Calculations on gaseous GaMe(NMe2) (name: (dimethylamido)(methyl)gallium) with ωB97M-V//ωB97X-D3(BJ) yield a Ga 4p component of the MO hosting the attached electron after geometry relaxation of the anion of 35 %, a Ga 4s component of the MO hosting the attached electron after geometry relaxation of the anion of 33 %, a C 2p component of the MO hosting the attached electron after geometry relaxation of the anion of 16 %, a proportion of the added electron's orbital lying outside the occupied shells of the free atoms at the optimized anion geometry of 5 % and a root-mean-square orbital radius r<sub>rms</sub> of the excess electron (relaxed anion) of 2.1 Å.

Calculations on gaseous Ga(iPr)2 (name: diisopropylgallium) with ωB97M-V//ωB97X-D3(BJ) yield a Ga 4p component of the MO hosting the attached electron after geometry relaxation of the anion of 42 %, a Ga 4s component of the MO hosting the attached electron after geometry relaxation of the anion of 24 %, a C 2p component of the MO hosting the attached electron after geometry relaxation of the anion of 19 %, a H 1s component of the MO hosting the attached electron after geometry relaxation of the anion of 6 %, a proportion of the added electron's orbital lying outside the occupied shells of the free atoms at the optimized anion geometry of 5 % and a root-mean-square orbital radius r<sub>rms</sub> of the excess electron (relaxed anion) of 2.2 Å.

With ωB97M-V//ωB97X-D3(BJ), we obtain for gaseous GaMe(NMe2)2 (name: bis(dimethylamido)(methyl)gallium) (remark: the ion is at best metastable) a Ga 4p component of the MO hosting the attached electron after geometry relaxation of the anion of 42 %, a Ga 4s component of the MO hosting the attached electron after geometry relaxation of the anion of 18 %, a N 2p component of the MO hosting the attached electron after geometry relaxation of the anion of 14 %, a C 2p component of the MO hosting the attached electron after geometry relaxation of the anion of 6 %, a H 1s component of the MO hosting the attached electron after geometry relaxation of the anion of 6 % and a proportion of the added electron's orbital lying outside the occupied shells of the free atoms at the optimized anion geometry of 10 %.

With ωB97M-V//ωB97X-D3(BJ), we obtain for gaseous GaH (name: gallium monohydride) (remark: more diffuse functions might bind the anion more) a Ga 4p component of the MO hosting the attached electron after geometry relaxation of the anion of 100 % and a root-mean-square orbital radius r<sub>rms</sub> of the excess electron (relaxed anion) of 2.7 Å.

With ωB97M-V//ωB97X-D3(BJ), we obtain for gaseous GaHMe2 (name: hydridodimethylgallium) (remark: the ion is at best metastable) a Ga 4p component of the MO hosting the attached electron after geometry relaxation of the anion of 64 %, a Ga 4s component of the MO hosting the attached electron after geometry relaxation of the anion of 13 %, a H 1s component of the MO hosting the attached electron after geometry relaxation of the anion of 8 %, a C 2p component of the MO hosting the attached electron after geometry relaxation of the anion of 5 %, a proportion of the added electron's orbital lying outside the occupied shells of the free atoms at the optimized anion geometry of 9 % and a root-mean-square orbital radius r<sub>rms</sub> of the excess electron (relaxed anion) of 2.3 Å.

With ωB97M-V//ωB97X-D3(BJ), we obtain for gaseous GaCl(PH3) (name: chloro(phosphine)gallium) a Ga 4p component of the MO hosting the attached electron after geometry relaxation of the anion of 89 % and a root-mean-square orbital radius r<sub>rms</sub> of the excess electron (relaxed anion) of 2.6 Å.

Calculations on gaseous Ga(NEt2)3 (name: tris(diethylamido)gallium) with ωB97M-V//ωB97X-D3(BJ) yield a Ga 4p component of the MO hosting the attached electron after geometry relaxation of the anion of 41 %, a N 2p component of the MO hosting the attached electron after geometry relaxation of the anion of 23 %, a Ga 4s component of the MO hosting the attached electron after geometry relaxation of the anion of 20 %, a H 1s component of the MO hosting the attached electron after geometry relaxation of the anion of 5 %, a C 2p component of the MO hosting the attached electron after geometry relaxation of the anion of 4 % and a proportion of the added electron's orbital lying outside the occupied shells of the free atoms at the optimized anion geometry of 4 %.

With ωB97M-V//ωB97X-D3(BJ), we obtain for gaseous GaMe2(NC4H8) (name: dimethyl(pyrrolidino)gallium) (remark: the ion is at best metastable) a Ga 4p component of the MO hosting the attached electron after geometry relaxation of the anion of 46 %, a Ga 4s component of the MO hosting the attached electron after geometry relaxation of the anion of 16 %, a H 1s component of the MO hosting the attached electron after geometry relaxation of the anion of 8 %, a N 2p component of the MO hosting the attached electron after geometry relaxation of the anion of 6 %, a C 2p component of the MO hosting the attached electron after geometry relaxation of the anion of 6 % and a proportion of the added electron's orbital lying outside the occupied shells of the free atoms at the optimized anion geometry of 14 %.

Calculations on gaseous Ga(tBu)2 (name: bis(tert-butyl)gallium) with ωB97M-V//ωB97X-D3(BJ) yield a Ga 4p component of the MO hosting the attached electron after geometry relaxation of the anion of 44 %, a Ga 4s component of the MO hosting the attached electron after geometry relaxation of the anion of 22 %, a C 2p component of the MO hosting the attached electron after geometry relaxation of the anion of 20 %, a H 1s component of the MO hosting the attached electron after geometry relaxation of the anion of 6 %, a proportion of the added electron's orbital lying outside the occupied shells of the free atoms at the optimized anion geometry of 4 % and a root-mean-square orbital radius r<sub>rms</sub> of the excess electron (relaxed anion) of 2.3 Å.

With ωB97M-V//ωB97X-D3(BJ), we obtain for gaseous GaH2Ph (name: dihydrido(phenyl)gallium) a Ga 4p component of the MO hosting the attached electron after geometry relaxation of the anion of 71 %, a C 2p component of the MO hosting the attached electron after geometry relaxation of the anion of 11 %, a Ga 4s component of the MO hosting the attached electron after geometry relaxation of the anion of 10 %, a H 1s component of the MO hosting the attached electron after geometry relaxation of the anion of 5 % and a root-mean-square orbital radius r<sub>rms</sub> of the excess electron (relaxed anion) of 2.3 Å.

Calculations on gaseous GaMe(CF3) (name: methyl(trifluoromethyl)gallium) with ωB97M-V//ωB97X-D3(BJ) yield a Ga 4p component of the MO hosting the attached electron after geometry relaxation of the anion of 35 %, a Ga 4s component of the MO hosting the attached electron after geometry relaxation of the anion of 33 %, a C 2p component of the MO hosting the attached electron after geometry relaxation of the anion of 16 %, a C 2s component of the MO hosting the attached electron after geometry relaxation of the anion of 5 %, a proportion of the added electron's orbital lying outside the occupied shells of the free atoms at the optimized anion geometry of 6 % and a root-mean-square orbital radius r<sub>rms</sub> of the excess electron (relaxed anion) of 2.0 Å.

Calculations on gaseous GaMe2(OEt) (name: ethoxodimethylgallium) with ωB97M-V//ωB97X-D3(BJ) (remark: the ion is at best metastable) yield a Ga 4p component of the MO hosting the attached electron after geometry relaxation of the anion of 45 %, a Ga 4s component of the MO hosting the attached electron after geometry relaxation of the anion of 19 %, a C 2p component of the MO hosting the attached electron after geometry relaxation of the anion of 8 %, a H 1s component of the MO hosting the attached electron after geometry relaxation of the anion of 7 %, an O 2p component of the MO hosting the attached electron after geometry relaxation of the anion of 5 % and a C 2s component of the MO hosting the attached electron after geometry relaxation of the anion of 4 %.